Simulation summary

compound  system  theory  remark  O 1s core-level binding energy (CLBE, from the surface's pre-adsorption vacuum level, aligned to one measured peak) [eV]  O 1s CLS relative to the substrate component [eV]
α-cristobalite SiO$_2$(101) with 4.9 Q³ silanols/nm²  surface O atom (bonded to Si, and to B of the adsorbate; 0.3 Å below the adsorbate-free surface's top heavy atom) beside the adsorbed product of the step B-O-H* + HfCl4 → B-O-HfCl3* + HCl (earlier: BCl3 binds at O-H and loses Cl as HCl, then H2O replaces the grafted group's Cl with OH, releasing HCl (twice)), surface concentration Γ = 0.61 nm⁻²  PBEsol ΔSCF on r²SCAN+rVV10 geometries  its lab check passed, but had no case like this; the product may have lower forms  538.40  0.46